Simulation summary

We ran DFT-r2SCAN on Li$_2$Cu$_5$AsCl (P4/nmm) and found that its D$_{calc}$ is 5.81 g cm⁻³, its energy relative to the most stable decomposition products is 33 meV/atom, its cohesive energy is 3.55 eV/atom and its N(E$_F$) is 0.28 per eV per atom.
When Sn$_2$VO$_3$(BO$_3$) (P2$_1$) is calculated with r2SCAN+rVV10, the D$_{calc}$ is 4.11 g cm⁻³, the energy relative to the most stable decomposition products is 150 meV/atom and the cohesive energy is 5.60 eV/atom.
We ran DFT-r2SCAN on BaNi2Cu2Au2ZnSn2 (Cmmm) and found that its D$_{calc}$ is 8.83 g cm⁻³, its energy relative to the most stable decomposition products is 229 meV/atom, its cohesive energy is 3.55 eV/atom and its N(E$_F$) is 0.42 per eV per atom.
We ran r2SCAN+U+rVV10 on TiW$_2$O$_7$ (P$\bar{1}$) and found that its D$_{calc}$ is 7.77 g cm⁻³ and its energy relative to the most stable decomposition products is 21 meV/atom.
We ran DFT-r2SCAN on ZnWSiN$_4$ (Pm) and found that its D$_{calc}$ is 7.96 g cm⁻³, its energy relative to the most stable decomposition products is 135 meV/atom, its cohesive energy is 5.37 eV/atom and its N(E$_F$) is 0.04 per eV per atom.
We ran DFT-r2SCAN on NaTi(CN$_2$)$_2$ (R$\bar{3}$m) and found that its D$_{calc}$ is 2.70 g cm⁻³, its energy relative to the most stable decomposition products is 107 meV/atom and its cohesive energy is 5.59 eV/atom.
When Ba2LaGaS5 (Pnma) is calculated with DFT-r2SCAN, the D$_{calc}$ is 4.36 g cm⁻³ and the cohesive energy is 4.87 eV/atom.
When Ni$_2$Pt$_3$ (I4/mmm) is calculated with DFT-r2SCAN, the D$_{calc}$ is 17.19 g cm⁻³, the energy relative to the most stable decomposition products is 3 meV/atom, the cohesive energy is 5.39 eV/atom and the N(E$_F$) is 0.89 per eV per atom.
When CaAlC$_2$ (P$\bar{1}$) is calculated with r2SCAN+rVV10, the D$_{calc}$ is 2.89 g cm⁻³, the energy relative to the most stable decomposition products is 61 meV/atom and the N(E$_F$) is 0.04 per eV per atom.
When BaAg2O2 (I41/amd) is calculated with DFT-r2SCAN, the D$_{calc}$ is 6.90 g cm⁻³, the energy relative to the most stable decomposition products is 17 meV/atom and the cohesive energy is 3.97 eV/atom.
We ran DFT-r2SCAN on Nb5B3 (P2/m) and found that its D$_{calc}$ is 7.88 g cm⁻³, its energy relative to the most stable decomposition products is 32 meV/atom, its cohesive energy is 6.98 eV/atom and its N(E$_F$) is 0.40 per eV per atom.
We ran DFT-r2SCAN on CaIn2 (Fd-3m) and found that its D$_{calc}$ is 5.58 g cm⁻³, its energy relative to the most stable decomposition products is 125 meV/atom, its cohesive energy is 2.76 eV/atom and its N(E$_F$) is 0.41 per eV per atom.
We ran r2SCAN+rVV10 on SiPN$_3$ (P2$_1$) and found that its D$_{calc}$ is 3.02 g cm⁻³ and its cohesive energy is 5.42 eV/atom.
When YScF$_6$ (Fm$\bar{3}$m) is calculated with DFT-r2SCAN, the D$_{calc}$ is 2.79 g cm⁻³, the energy relative to the most stable decomposition products is 53 meV/atom and the cohesive energy is 6.00 eV/atom.
When Ni$_2$Se$_3$ (Pmmn) is calculated with r2SCAN+rVV10, the D$_{calc}$ is 5.69 g cm⁻³, the cohesive energy is 3.79 eV/atom and the N(E$_F$) is 0.145 per eV per atom.
We ran DFT-r2SCAN on BaAu$_2$NbS$_4$ (I4/mmm) and found that its D$_{calc}$ is 5.59 g cm⁻³, its energy relative to the most stable decomposition products is 188 meV/atom, its cohesive energy is 4.36 eV/atom and its N(E$_F$) is 0.05 per eV per atom.
We ran DFT-r2SCAN on Y5Si2 (P21/m) and found that its D$_{calc}$ is 4.21 g cm⁻³, its energy relative to the most stable decomposition products is 171 meV/atom, its cohesive energy is 4.70 eV/atom and its N(E$_F$) is 0.72 per eV per atom.
When BiSb2Se5 (Pnnm) is calculated with r2SCAN+rVV10, the D$_{calc}$ is 6.35 g cm⁻³, the energy relative to the most stable decomposition products is 10 meV/atom and the cohesive energy is 3.01 eV/atom.
We ran DFT-r2SCAN on Fe24BP11 (P-62m) and found that its D$_{calc}$ is 7.20 g cm⁻³, its energy relative to the most stable decomposition products is 29 meV/atom, its cohesive energy is 4.61 eV/atom and its N(E$_F$) is 0.35 per eV per atom.
When Bi$_2$FePdO$_6$ (Pc) is calculated with r2SCAN+U+rVV10, the D$_{calc}$ is 8.88 g cm⁻³, the energy relative to the most stable decomposition products is 75 meV/atom and the N(E$_F$) is 0.14 per eV per atom.
We ran DFT-r2SCAN on ErMo$_3$ (P2$_1$/c) and found that its D$_{calc}$ is 9.92 g cm⁻³, its energy relative to the most stable decomposition products is 48 meV/atom and its N(E$_F$) is 0.73 per eV per atom.
When GaSnSbSe5 (P3m1) is calculated with r2SCAN+rVV10, the D$_{calc}$ is 5.54 g cm⁻³, the energy relative to the most stable decomposition products is 53 meV/atom, the cohesive energy is 3.27 eV/atom and the N(E$_F$) is 0.16 per eV per atom.
We ran DFT-r2SCAN on Ag$_2$HfGeO$_5$ (P2$_1$/c) and found that its D$_{calc}$ is 7.15 g cm⁻³, its energy relative to the most stable decomposition products is 74 meV/atom and its cohesive energy is 5.21 eV/atom.
We ran r2SCAN+rVV10 on Ti$_3$Cu$_3$Sb$_4$ (R3m) and found that its D$_{calc}$ is 6.98 g cm⁻³, its energy relative to the most stable decomposition products is 78 meV/atom, its cohesive energy is 4.12 eV/atom and its N(E$_F$) is 0.27 per eV per atom.
When NbSe$_3$ (P2$_1$/m) (nonmagnetic calculation) is calculated with r2SCAN+rVV10, the D$_{calc}$ is 6.28 g cm⁻³, the cohesive energy is 4.50 eV/atom and the N(E$_F$) is 0.215 per eV per atom. In the lab, NbSe3 (monoclinic, Pm) shows a density of 6.406 g/cm³.
When Sc$_4$MoN$_4$ (Cmcm) is calculated with DFT-r2SCAN, the D$_{calc}$ is 5.12 g cm⁻³, the energy relative to the most stable decomposition products is 68 meV/atom, the cohesive energy is 6.41 eV/atom and the N(E$_F$) is 0.16 per eV per atom.
When HfTi$_2$N$_4$ (Pnma) is calculated with DFT-r2SCAN, the D$_{calc}$ is 7.66 g cm⁻³, the energy relative to the most stable decomposition products is 76 meV/atom and the cohesive energy is 6.67 eV/atom.
We ran DFT-r2SCAN on LaCu$_2$InO$_5$ (P2$_1$/m) and found that its D$_{calc}$ is 6.77 g cm⁻³, its energy relative to the most stable decomposition products is 115 meV/atom and its cohesive energy is 4.93 eV/atom.
When CrNi2Ir (I4/mmm) is calculated with DFT-r2SCAN, the D$_{calc}$ is 12.53 g cm⁻³, the energy relative to the most stable decomposition products is 40 meV/atom, the cohesive energy is 5.06 eV/atom and the N(E$_F$) is 0.83 per eV per atom.
When Sr4CoN3 (P21/c) is calculated with DFT-r2SCAN, the D$_{calc}$ is 4.51 g cm⁻³, the energy relative to the most stable decomposition products is 23 meV/atom and the cohesive energy is 3.95 eV/atom.
We ran DFT-r2SCAN on CrHf$_2$N$_2$ (I4/mmm) and found that its D$_{calc}$ is 11.88 g cm⁻³, its cohesive energy is 6.63 eV/atom and its N(E$_F$) is 0.232 per eV per atom.
We ran DFT-r2SCAN on AlPO$_4$ (P2$_1$/c) and found that its D$_{calc}$ is 2.66 g cm⁻³, its energy relative to the most stable decomposition products is 27 meV/atom and its cohesive energy is 5.89 eV/atom. When AlPO4 (berlinite, P3121) is measured, the density is 2.616 g/cm³ (X-ray cell).